First-principles data

According to HSE06, wurtzite AlN alloyed with In and Y at 16.7% and 16.7% of the cation sites, respectively (stress-free, one quasi-random Al32In8Y8N48 cell) (remark: the same calculation in r2SCAN+rVV10 missed its lab check) has a piezoelectric coupling coefficient k_t^2 of 8.9 %. According to PBEsol, wurtzite GaN with In on 16.7% of the cation sites ((0001) film at -1% biaxial strain, one quasi-random Ga40In8N48 cell) (remark: not checked against measurements) has a piezoelectric coupling coefficient k_t^2 of 1.3 %. According to r2SCAN+rVV10, wurtzite Ga₀.₇₅Sc₀.₂₅N with 12.5% Gd on the cation sublattice (stress-free, one quasi-random Ga30Sc12Gd6N48 cell) (remark: not checked against measurements) has a piezoelectric coupling coefficient k_t^2 of 14.0 %. According to LDA, wurtzite AlN alloyed with In and Y at 4.17% and 4.17% of the cation sites, respectively (stress-free, one quasi-random Al44In2Y2N48 cell) (remark: the same calculation in r2SCAN+rVV10 missed its lab check) has a piezoelectric coupling coefficient k_t^2 of 8.6 %.